Calculated properties

Calculations on Sb substituting for Sn (3-fold site) in Sn$_{2}$SiS$_{4}$ [No. 14] (1 in every 8 substituted) with LDA (remark: doubtful: it includes the strain energy of another functional's geometry) yield a substitution energy E$_{sub}$ of 1.29 eV.
Calculations on Sr substituting for Y (site 2 of 2) in ScLuY$_{2}$O$_{6}$ [No. 156] (1 in every 8 substituted) with GGA-PBE (remark: doubtful) yield a substitution energy E$_{sub}$ of 4.42 eV.
Calculations on a substitutional Cd impurity at the Al site (next to 4 Cu and 4 Ir) in IrCoCuAl<sub>3</sub> [P4mm] (sublattice concentration 1/12) with MACE-MPA-0 (machine-learned potential) yield a substitution energy E$_{sub}$ of 1.66 eV.
Calculations on B substituting for Sn in SnMg$_{2}$GeO$_{6}$ [No. 146] (1 in every 4 substituted) with GGA-PBE (remark: doubtful) yield a substitution energy E$_{sub}$ of 2.58 eV.
Calculations on N substituting for O (site 2 of 6) in NbTaO$_{5}$ [No. 10] (1 in every 20 substituted) with r²SCAN (remark: doubtful: it includes the strain energy of another functional's geometry) yield a substitution energy E$_{sub}$ of 4.88 eV.
With PET-OMAD-S (machine-learned potential), we obtain for Ti substituting for Hf in Al$_{3}$Hf [No. 12] (1 in every 8 substituted) a substitution energy E$_{sub}$ of 0.04 eV.
With PET-OMat-S (machine-learned potential), we obtain for Ga substituting for Si (next to 4 Si) in SiGe [P-6m2] (1 in 16) a substitution energy E$_{sub}$ of 0.30 eV.
Calculations on Ga substituting for Al in CuAl [No. 166] (1 in every 16 substituted) with GGA-PBEsol yield a substitution energy E$_{sub}$ of 0.16 eV.